Crystal; Space group; Case; Theory; Direction-averaged lattice thermal conductivity κ_lat at room temperature from the HSE06 phonon BTE with one element's atomic mass altered [W m-1 K-1]; κ_L along the highest-κ_L direction with one element's mass modified (BTE, HSE06, 300 K) [W m-1 K-1]; Lattice thermal conductivity along the least conductive direction at room temperature (BTE, HSE06, atomic mass of one element changed) [W m-1 K-1]; Ratio of maximum to minimum directional lattice thermal conductivity at room temperature from the Boltzmann transport equation with HSE06 and a modified atomic mass for one element; Isotopically pure κ_lat at room temperature (orientational average, phonon BTE, HSE06, mass substitution on one element) [W m-1 K-1]; Average fractional linewidth Γ/ω at room temperature from the HSE06 phonon BTE with a fictitious mass for one atomic species [%]
CsLi6NbO6; R-3m; temperature: 300, mass of: Cs, mass: 85.5; Boltzmann equation in the hybrid HSE06, with Cs's mass set to 85.5; 5.74; 5.99; 5.62; 1.07; 5.78; 2.74